PBE+D4 predicts that tetragonal Ga₂AlNAs₂ in #119 has a formation energy from the elements of -0.2 eV/atom. GW (G0W0 from PBE) predicts that trigonal ordered Sn₀.₂₅Si₀.₇₅C in #156 ((0001)-plane biaxial strain: +3%) has a calculated minimum direct band gap of 3.373 eV. DFT-PBE predicts that Heusler TiCo₂Mn in #225 has a density of states within about 0.2 eV of the Fermi energy of 0.488 states/eV per atom, an avg. Fermi velocity vF of 2.986 10⁵ m/s, a DOS spin polarization near EF of 61.24 %, a VRH shear modulus G of 80.20 GPa, a VRH Young's modulus of 208.3 GPa and an elastic stiffness c11 of 241.8 GPa. PBE+D3(BJ) gives CdI2-type titanium(IV) telluride (cell parameters taken from HfTe₂) a density of states within about 0.2 eV of the Fermi energy of 0.487 states/eV per atom, an avg. Fermi velocity vF of 3.564 10⁵ m/s, a free-carrier plasma energy averaged over all directions of 2.623 eV, a bare in-plane plasma frequency ωp,ab of 2.834 eV, a ħω_p,c of 2.138 eV and a ρ × λ (directional average) of 30.65 10⁻¹⁶ Ω m². DFT-r2SCAN predicts that orthorhombic indium orthovanadate in #65 (remark: doubtful: it includes the strain energy of another functional's geometry) has a formation energy from the elements of -2.1 eV/atom. DFT-PBE gives monoclinic PbBi in #12 (uniaxial [100] strain of +1%, laterally clamped) an average nearest-neighbor distance of 3.200 Å, a shortest Pb–X distance (X in the first shell) of 3.154 Å and a maximum first-shell Pb–neighbour separation r_max of 3.436 Å. PET-OMat-S (machine-learned potential) predicts that monoclinic CuAl₇ in #12 ((001)-plane biaxial strain: -3.6%) has a volume of 15 Å^3/atom. PBE+D3(BJ) predicts that orthorhombic AgSbF₂Br₂ in #31 has a formation energy from the elements of -1.3 eV/atom. DFT-PBEsol gives tetragonal Ni₃Al₂ in #123 ((001)-plane biaxial strain: +1.5%) a volume of 12 Å^3/atom. mBJ predicts that Ruddlesden-Popper distrontium stannate in #139 ((110)-plane biaxial strain: +1.6%) has a me* of 0.44 m_0. DFT-PBEsol predicts that marshite (copper monoiodide) has a VRH shear modulus G of 16.99 GPa, a VRH Young's modulus of 45.63 GPa, an elastic stiffness c11 of 61.24 GPa, an elastic stiffness c12 of 42.08 GPa and an elastic stiffness c44 of 24.92 GPa. Experiment gives CuI (F-43m) a C11 of 45.1 GPa (sphalerite), a C12 of 30.7 GPa (sphalerite) and a C44 of 18.2 GPa (sphalerite). DFT-PBE gives rhombohedral YInN₂ in #166 a lowest ω_opt(Γ) (< 0 if imaginary) of 76.82 cm-1.